Calculated properties

SevenNet-0 (machine-learned potential) gives In₄PSb₃ in P3m1, #156 (using the In₄AsSb₃ cell parameters) a softest optical mode frequency at q = 0 (negative if unstable) of 26.30 cm^-1.